Task: estimate the r²SCAN shifted to the HSE06 gap result for ZnH$_{2}$P$_{2}$O$_{7}$ (C2/c, No. 15).
Answer: threshold energy for direct absorption of 1 per micrometer 7.73 eV, calculated absorption edge offset above E$_{g}$ 0.45 eV, threshold energy for direct absorption of 10 per micrometer 8.86 eV, direct absorption coefficient at 589 nm 0.00 per μm and ideal solar cell efficiency for a 0.5 μm thick absorber with direct absorption only 0.0 %

Task: estimate the r²SCAN+U result for InCrO$_{3}$ (R$\bar{3}$, No. 148).
Answer: m*$_{DOS}$ (electrons) 0.23 m_e, conduction-band effective DOS at room temperature 2.7e+18 cm^-3, energy of the next same-spin conduction band above the lowest conduction band 1.19 eV, spin splitting between the conduction band edges 0.13 eV, effective mass of holes 2.4 m_e and hole DOS effective mass 4.7 m_e